DFT results

We ran r2SCAN+rVV10 on the reaction C2H5* + H* → C2H6(g) (recombinative desorption) at two bonded surface atoms (In-C2H5 and P-H) on otherwise unpassivated InP(110) surface (1.47 nm² cell) and found that its C-H distance at the transition state (a bond that the reaction forms) is 1.62 Å, its In-C distance at the transition state (a bond that the reaction breaks) is 2.35 Å, its P-H distance at the transition state (a bond that the reaction breaks) is 1.71 Å and its lower bound on the transition state's imaginary frequency is 1227 cm-1.

When the reaction CH3* + H* → CH4(g) (recombinative desorption) at two bonded surface atoms (Ga-CH3 and N-H) on otherwise adsorbate-free GaN(10-10) slab with an applied in-plane strain of −1.5% (1.28 nm² cell) is calculated with r2SCAN+rVV10, the C-H distance at the transition state (a bond that the reaction forms) is 1.37 Å, the Ga-C distance at the transition state (a bond that the reaction breaks) is 2.19 Å, the N-H distance at the transition state (a bond that the reaction breaks) is 1.46 Å and the lower bound on the transition state's imaginary frequency is 1514 cm-1.

When the reaction CH3* + H* → CH4(g) (recombinative desorption) at the two atoms of the upper terrace's last dimer (Si-CH3 and Si-H) on stepped Si(001)-(2×1) with rebonded SB steps, H-terminated except at the reaction site (4.73 nm² cell) is calculated with r2SCAN+rVV10 (remark: a bare dimer is flat rather than buckled in some state), the C-H distance at the transition state (a bond that the reaction forms) is 1.37 Å, the Si-C distance at the transition state (a bond that the reaction breaks) is 2.14 Å, the Si-H distance at the transition state (a bond that the reaction breaks) is 2.01 Å and the lower bound on the transition state's imaginary frequency is 1193 cm-1.